First-principles data

HSE06 ΔSCF on r²SCAN+rVV10 geometries gives a Ta atom (bonded to 5 Cl, and to O of the surface) of intact adsorbed TaCl5 on amorphous SiO2 with 4.1 OH per nm² (coverage 0.69 per nm²) (remark: its lab check passed, but had no case like this; one small patch, and a learned potential made the glass; the surface is metastable, as it has a lower form; its calibration, in a metal, may not carry over; less sure for a transition metal in a compound) a Ta 4f7/2 binding energy (referenced to the vacuum level of the adsorbate-free surface, calibrated to one measured line) of 32.91 eV.
PBEsol ΔSCF on r²SCAN+rVV10 geometries predicts that a surface Ta atom (bonded to 5 N, and to O of the adsorbate; 0.5 Å below the adsorbate-free surface's top heavy atom) beside reacted H2O (split into OH (on Ta) and H (on N)) on clean, distorted cubic TaN(100) surface (coverage 0.65 per nm²) (remark: its lab check passed, but had no case like this; the thin slab distorts; the surface is metastable, as it has a lower form; the slab is probably too thin, so it may be 0.4 eV off; its calibration, in a metal, may not carry over; other products may be lower) has a Ta 4f7/2 core-level binding energy (CLBE, Fermi-level reference, aligned to one measured peak) of 24.23 eV.
PBEsol ΔSCF on r²SCAN+rVV10 geometries predicts that a surface Ta atom (bonded to 10 Ta, and to Cl of the adsorbate; level with the adsorbate-free surface's top heavy atom; one of 2 alike) beside reacted HCl (split into Cl (on Ta) and H (on Ta)) on adsorbate-free Ta (110) facet (coverage 0.81 per nm²) (remark: other products may be lower) has a Ta 4f7/2 core-level binding energy (CLBE, Fermi-level reference, aligned to one measured peak) of 22.04 eV and a Ta 4f7/2 BE shift from the substrate signal of 0.48 eV.
HSE06 ΔSCF on r²SCAN+rVV10 geometries predicts that a Ta atom (bonded to 5 Cl, and to O of the surface) of intact adsorbed TaCl5 on F-terminated amorphous Al₂O₃ (7.2 F nm⁻²) (coverage 0.90 per nm²) (remark: its lab check passed, but had no case like this; one small patch, and a learned potential made the glass; the surface is metastable, as it has a lower form; its calibration, in a metal, may not carry over; a bond of the surface opens; less sure for a transition metal in a compound) has a Ta 4f7/2 binding energy (referenced to the vacuum level of the adsorbate-free surface, calibrated to one measured line) of 33.34 eV.
PBEsol ΔSCF on r²SCAN+rVV10 geometries gives a Ta atom (bonded to 5 N, and to O of the surface) of intact adsorbed Ta(NMe2)5 on bare amorphous InGaZnO₄ substrate (coverage 0.86 per nm²) (remark: its lab check passed, but had no case like this; one small patch, and a learned potential made the glass; partly dissociated, with a bond stretched by over 18%; its calibration, in a metal, may not carry over; at best metastable, as a reacted form is lower; a bond of the surface opens; less sure for a transition metal in a compound) a Ta 4f7/2 binding energy (referenced to the vacuum level of the adsorbate-free surface, calibrated to one measured line) of 30.11 eV.
r²SCAN ΔSCF on r²SCAN+rVV10 geometries predicts that a Ta atom (in C8H24N4Ta; bonded to 4 N, and to 2 Mo of the surface) of reacted Ta(NMe2)5 (split into C8H24N4Ta (on Mo) and C2H6N (on Mo)) on adsorbate-free Mo (110) facet (coverage 0.89 per nm²) (remark: its lab check passed, but had no case like this; its calibration, in a metal, may not carry over; other products may be lower; less sure for a transition metal in a compound) has a Ta 4f7/2 core-level binding energy (CLBE, Fermi-level reference, aligned to one measured peak) of 23.65 eV.